At the PBEsol level, the Ca-Pd-Ga compound CaPd₂Ga₃ (P6/mmm, No. 191) shows a volume of 17.4 Å³/atom.
At the TASK level, Ga₄AlAs₂P₃ (Imm2, No. 44) shows a theoretical smallest direct gap of 2.573 eV.
At the PBEsol level, NiCN₂ (nickel carbodiimide) (P-6m2, No. 187) (P = 4 GPa) shows a change in volume of -5.460 %.
According to PBEsol on HSE06 bands + spin-orbit coupling, ordered BeS₀.₅Se₀.₅ (P-4m2, No. 115) (uniaxial [110] strain of +0.8%) has an electron mobility at 300 K (mean over directions) of 605.5 cm²/(V s), an electron mobility at 300 K (along the stress) of 556.9 cm²/(V s), an electron mobility at 300 K (across the stress, on average) of 629.8 cm²/(V s), a hole mobility at 300 K (mean over directions) of 223.6 cm²/(V s), a hole mobility at 300 K (along the stress) of 229.8 cm²/(V s) and a hole mobility at 300 K (across the stress, on average) of 220.5 cm²/(V s).
At the rVV10 level, MgVI4 (R-3m) shows a lowest optical phonon at the zone centre (negative if imaginary) of 19.21 cm⁻¹.
At the PBEsol level, vacancy-ordered double perovskite cesium hexachloroplumbate(IV) shows a lowest optical phonon at the zone centre (negative if imaginary) of 44.57 cm⁻¹.
According to MS-B86bl, ordered Ge₀.₁₂₅Si₀.₈₇₅ (Pm, No. 6) has a volume of 20.6 Å³/atom.
According to r2SCAN, Sn₇C (tin carbide) (Pmm2, No. 25) (uniaxial [001] strain of -0.75%) has a longest distance from C to its first shell of neighbours of 2.425 Å and a mean transverse strain of 0.262 %.
At the PBEsol level, the Ba-Cu-Ga compound BaCu₂Ga (R-3m, No. 166) shows a density of states within about 0.2 eV of the Fermi level of 0.527 states/eV per atom, a mean Fermi velocity of 5.523 10⁵ m/s, a Drude plasma energy (mean over directions) of 5.063 eV, a Drude plasma energy (in the basal plane) of 5.919 eV, a Drude plasma energy (along c) of 2.611 eV and a resistivity times mean free path, ρλ (mean over directions) of 14.23 10⁻¹⁶ Ω m².
At the r2SCAN level, ordered In₀.₂₅Al₀.₇₅N (Pm, No. 6) shows a mean distance from the In site to its 4 nearest neighbours of 2.112 Å.
At the r2SCAN level, BaSrScSbO6 (Cm) shows a theoretical smallest direct gap of 4.406 eV.
At the TASK level, ordered BeSe₀.₂₅Te₀.₇₅ (P-4m2, No. 115) shows a hole mass (harmonic mean over directions) of 0.321 m_e.
According to PBEsol, ZrTi₂Pt₃Si₃ (zirconium titanium platinum silicide) (P3m1, No. 156) (-2% equibiaxial strain in (0001)) has an energy relative to the unstrained cell of 13.90 meV/atom and a mean in-plane stress, positive in tension of -6.534 GPa.
According to r2SCAN-L, L12 TiPd₃ has a density of states within about 0.2 eV of the Fermi level of 0.645 states/eV per atom and a mean Fermi velocity of 1.993 10⁵ m/s.
According to N12-SX, Hf2LiGa (Fm-3m) has a density of states within about 0.2 eV of the Fermi level of 0.369 states/eV per atom and a mean Fermi velocity of 4.747 10⁵ m/s.
According to LDA, Sn₂AsSe (R-3m, No. 166) has an energy of formation of -0.19 eV/atom.